Simulation summary

SrHfO3 [Pnma], O vacancy
functional: the study of a defect in DD-RSH-CAM (with r²SCAN+rVV10's lattice and size correction)
DD-RSH-CAM donor ionisation energy E_CBM − ED of the anion vacancy: 1.88 eV
distance of the deepest charge transition level from the closer band edge, calculated with DD-RSH-CAM: 2.79 eV

ZnAl₂SiN₄ [Cm, no. 8], N vacancy
functional: the study of a defect in DD-RSH-CAM (with r²SCAN's lattice and size correction)
DD-RSH-CAM donor ionisation energy E_CBM − ED of the anion vacancy: 1.44 eV
defect acceptor ionization energy EA − EV from DD-RSH-CAM: 4.95 eV
distance of the deepest charge transition level from the closer band edge, calculated with DD-RSH-CAM: 1.45 eV

Ba₅Si₄O₈Cl₁₀ [P3̄m1, no. 164], Cl vacancy
functional: the study of a defect in DD-RSH-CAM (with r²SCAN+rVV10's lattice and size correction)
DD-RSH-CAM donor ionisation energy E_CBM − ED of the anion vacancy: 0.52 eV
distance of the deepest charge transition level from the closer band edge, calculated with DD-RSH-CAM: 0.52 eV